Calculations on the C_{i} defect in beta-N4Si3 (charge +3, spin 1/2, about Cs symmetry, nucleus: Si with 4 N at 1.70 to 1.86 Å, 2.83 Å from the atom with the most spin, mean of 2 alike) with hybrid DFT (HSE06) (remark: the isotropic part lacks core polarization) yield a ²⁹Si principal hyperfine coupling constant (smallest in magnitude) of -25.2 MHz, a ²⁹Si principal hyperfine coupling constant (intermediate in magnitude) of -25.5 MHz and a largest-magnitude principal component of A(²⁹Si) of -32.5 MHz.
With ωB97M-V with measured sublimation enthalpies, we obtain for the reaction Ir(acac)3(g) + 9/2 CH3CH2OH(g) → Ir(s) + 21/2 CH3CHO(g) + 3/2 C2H4(g) (acac: acetylacetonate) (remark: this method missed its lab check) a reaction enthalpy ΔH at T = 298 K of 4.79 eV.
Calculations on a Zn atom (bonded to 3 O and 1 H; to 4 O without the defect; 1.72 Å from the defect) at an O vacancy holding one H (charge +1; as H on metal; the missing O was bonded to 4 Zn; nearest metals Zn at 1.9 Å, Zn at 2.0 Å, Zn at 2.0 Å, Zn at 2.8 Å and Zn at 3.1 Å) in amorphous In-Zn-O with In:Zn = 1:5 with DFT (r2SCAN) (remark: such values missed their lab check; a learned potential made the glass) yield a ⁶⁷Zn quadrupolar coupling constant C_Q of 14.0 MHz and an asymmetry η_Q of the quadrupole coupling tensor of 0.75.
With LAK + Boltzmann transport with a constant mean free path, we obtain for Sr3Al2Si2 (Immm) (r2SCAN structure, axes a < b < c) (remark: not checked against measurements) a transverse ordinary magnetoresistance Δρ/ρ_0 (three-axis mean, B × mean free path = 100 T·nm) of 0.55 %, a transverse ordinary magnetoresistance Δρ/ρ_0 (three-axis mean, B × mean free path = 1000 T·nm) of 30 %, a longitudinal Lorentz-force magnetoresistance Δρ/ρ_0 (three-axis mean, B × mean free path = 100 T nm) of 0.20 % and a longitudinal Lorentz-force magnetoresistance Δρ/ρ_0 (three-axis mean, B × mean free path = 1000 T nm) of 8.2 %.
With hybrid DFT (HSE06), we obtain for the S_{O} defect in bixbyite In2O3 (Ia-3, No. 206) (charge +3, spin 1/2, about C1 symmetry, nucleus: O with 4 In at 2.07 to 2.31 Å, 3.26 Å from the atom with the most spin) (remark: this charge is never the stable one) a ¹⁷O hyperfine coupling (A_xx + A_yy + A_zz)/3 of -5.74 MHz, an anisotropic ¹⁷O hyperfine coupling constant b (A∥ = a + 2b) of -9.66 MHz, a quadrupolar coupling constant χ of oxygen-17 of -1.85 MHz, an asymmetry of the EFG tensor of 0.50, a Voronoi atomic spin population ρ of 0.056 electrons and a net s-electron spin within the atom's projector augmented-wave sphere of 0.001 electrons.
Calculations on a Ga atom (neighbours O at 1.84, 1.84, 1.86 and 1.88 Å; nearest metal Zn at 2.75 Å; 4.42 Å from the defect) at an O vacancy (charge +1; the missing O was bonded to 4 Zn; nearest metals Zn at 1.7 Å, Zn at 2.1 Å, Zn at 2.1 Å, Zn at 2.6 Å and Zn at 3.2 Å) in amorphous Ga-Zn oxide (Ga:Zn = 1:2) with LAK on r2SCAN geometries (remark: not checked against measurements; a learned potential made the glass; the isotropic part lacks core polarization; this form is never the stable one in HSE06) yield a Fermi contact term of the ⁶⁹Ga nucleus of 111 MHz, a smallest-magnitude principal value of the ⁶⁹Ga hyperfine tensor of 106 MHz, a gallium-69 principal hyperfine parameter A of intermediate magnitude of 107 MHz and a ⁶⁹Ga hyperfine coupling A_zz (largest-magnitude principal value) of 121 MHz.
Calculations on an O atom (bonded to 1 Ga and 3 Zn; 3.78 Å from the defect) at an O vacancy holding two H (charge +2; as one H on metal and a hydroxyl; the missing O was bonded to 1 In and 2 Ga; nearest metals Ga at 1.7 Å, In at 2.2 Å, Ga at 2.5 Å, Zn at 3.0 Å and Ga at 3.5 Å) in InGaZnO4 in a low-density amorphous state at 5.53 g/cm³ with LAK on r2SCAN geometries (remark: such values missed their lab check; a learned potential made the glass) yield a ¹⁷O C_Q of -1.87 MHz.
With rev-vdW-DF2, we obtain for the reaction SiIN(CH3)2* → SiN(CH3)2* + I* on Si-terminated ZrSi2(021) (axes c < a < b) (remark: this method missed its lab check) an activation energy from the adsorbed reactant of 0.15 eV.
With HSE06 on r2SCAN+rVV10 geometries, we obtain for Al0.67Sc0.33N in the NaCl (B1) structure containing 12.5% lutetium on the metal sites (stress-free, one quasi-random Al26Sc16Lu6N48 cell) (remark: not checked against measurements) a ΔE_VBM with respect to the wurtzite phase (aligned at anion sites) of 1.18 eV and a conduction band minimum relative to that of the wurtzite phase, anion-aligned of -1.28 eV.
Calculations on S hopping between interstitial positions in α-quartz O2Si (P3_221, No. 154) (path: the lowest for long-range travel along one line, charge 0) with DFT (r2SCAN) (remark: not checked against measurements) yield a migration barrier E_m of 0.93 eV.
With DFT (r2SCAN), we obtain for amorphous indium gallium zinc oxide (In:Ga:Zn = 1:1:2 in atomic ratio) with interstitial oxygen (at a site where it rests at charge 0 as a peroxide ion, with O bonded to Ga at 2.14 Å, Zn at 2.16 Å, In at 2.22 Å, and O bonded to Ga at 1.91 Å, Zn at 2.10 Å, Zn at 2.11 Å, Fermi level at the conduction band minimum, against ½O2) (remark: a learned potential made the glass; not checked against measurements, and a related check on crystals missed; a single hole may be bound too weakly; one site in one model) a formation energy in charge state -1 of 0.43 eV.
With optB88-vdW//r2SCAN+rVV10, we obtain for the reaction MoO2Cl2 → MoOCl2* + O* at a full inhibitor layer of pyridine (bound by pyridine → C5H4N* + ½ H2; 4.7 per nm²) on bare W(110) slab (1.48 nm² cell) (remark: not checked against measurements; the inhibitors move aside, over an unknown barrier; the top may be a constrained point on the way into the layer) a TS energy relative to separated reactants of -0.33 eV and a ΔE_TS = E_TS(with inhibitor) − E_TS(without inhibitor), best site on each surface of 3.96 eV.
With r2SCAN+rVV10, we obtain for the etch step *AlF + *F → AlF2(g) (the Al is an adatom, and takes F from the terrace) on Al(111) with 3.6 F/nm² on the terrace (1.10 nm² cell) (remark: the open-shell product is less sure) a ZPVE correction to the reaction energy to the isolated products of -0.03 eV.
With DFT (PBEsol), we obtain for vanadium on the Ni site in CaF2-type NiSi2 (remark: not checked against measurements) a principal value of the isotropic elastic dipole tensor, P (positive = expansive) of 2.4 eV.
Calculations on the dipolar dissociation (DD) channel e⁻ + CCl3I → Cl⁻ + [CCl2I]⁺ + e⁻ (gas phase) with ωB97M-V//ωB97X-D3(BJ) (remark: not checked against measurements) yield a thermodynamic threshold (T = 0 K) of 7.10 eV.
With DD-r2SCAN, we obtain for the H_{i}-N_{O} complex in baddeleyite-type HfO2 (on the O site with 3 Hf neighbours at a mean 2.08 Å, net spin 1 μB at charge +1 and 0 μB at charge 0) (remark: one charge is never the lowest (negative U); such barriers missed their lab check, and real ones can be far lower) a height of the crossing point above the initial-state minimum in the configuration coordinate diagram, electron capture at q = +1 of 2.15 eV and a Marcus barrier height for electron trapping at the defect with charge +1 of 2.38 eV.